Calculated properties

At the LC-ωPBE level, O substituting for Cl (10-fold site) in BaSrCl4 in R-3m (1 in 16) (remark: doubtful) shows a computed largest spacing between adjacent energy levels near the Fermi level of 9.702 eV.

According to HLE17, a Se atom occupying an O lattice site in cassiterite (stannic oxide) (Se doping level: 3.12%) has a computed largest spacing between adjacent energy levels near the Fermi level of 0.747 eV and a computed energy of the lowest unoccupied state relative to the highest occupied state of 0.747 eV. When SnO2 (P42/mnm) is measured, the band gap is 3.5 eV (n-type electrode).

According to DFT-HSE06, a Ti atom occupying a La lattice site in lanthanum stannate pyrochlore (1 in every 8 substituted) has a computed largest spacing between adjacent energy levels near the Fermi level of 2.312 eV, a computed energy of the lowest unoccupied state relative to the highest occupied state of 2.053 eV, a total spin moment per cell of 1 μB and a largest local magnetic moment (spin contribution) of 0.752 μB. Experimentally, undoped La2Sn2O7 (cubic, Fd-3m) has an optical gap of 3.93 eV (hydrothermal powder, 13 nm crystallites, from absorption edge, UV-vis diffuse reflectance).

At the LAK level, monoclinic Ga6PAs5 in Pm shows a computed largest spacing between adjacent energy levels near the Fermi level of 1.616 eV and a computed energy of the lowest unoccupied state relative to the highest occupied state of 1.616 eV.